Sr₂HfSnO₆ (P4/mbm, #127) was studied in DFT-PBE, where its electron effective mass equals 0.38 m_e.

Within mBJ, BiGaO3 (I4/mcm) (on the lattice of BiAlO3) is found to have an electron effective mass of 0.30 m_e.

Within rev-vdW-DF2, ordered W₀.₇₅Mo₀.₂₅S₁.₂₅Se₀.₇₅ (Pm, #6) (external pressure of 2 GPa) (remark: doubtful) is found to have an electron effective mass of 0.79 m_e.

Within r2SCAN+rVV10, Pb2ZrTiO6 (P4/mmm) (at 9 GPa) (remark: doubtful) is found to have an electron effective mass of 0.77 m_e.

ordered Cs₀.₅Na₀.₅F (R3̄m, #166) (+1.5% isotropic strain within the (0001) plane) was studied in revPBE, where its electron effective mass equals 0.47 m_e.

ordered In₀.₅Ga₀.₅AlO₃ (Cm, #8) (uniaxial [100] strain of -1%) was studied in DFT-PBE, where its electron effective mass equals 0.27 m_e.

ordered Sn₀.₂₅Ge₀.₂₅Si₀.₅O₂ (Immm, #71) (uniaxial [100] strain of -1%) was studied in DFT-r2SCAN, where its electron effective mass equals 0.34 m_e.

Within rev-vdW-DF2, La₂ScAlO₆ (P4/mmm, #123) is found to have an electron effective mass of 0.63 m_e.

ScGaGeSiO₇ (P1, #1) ((001) biaxial strain, ε∥ = -3%, ε⊥ = 0) was studied in r2SCAN+D3(BJ)-ATM, where its electron effective mass equals 0.52 m_e.

Within DFT-PBEsol, diopside (CaMgSi₂O₆) (C2/c, #15) (+2% isotropic strain within the (001) plane) is found to have an electron effective mass of 0.43 m_e.

Ba₂SrTi₃O₉ (P4mm, #99) ((001) biaxial strain, ε∥ = +2.4%, ε⊥ = 0) was studied in DFT-PBEsol, where its electron effective mass equals 0.61 m_e.

Li₆MoO₆ (R3̄, #148) was studied in DFT-r2SCAN (remark: doubtful), where its electron effective mass equals 1.70 m_e.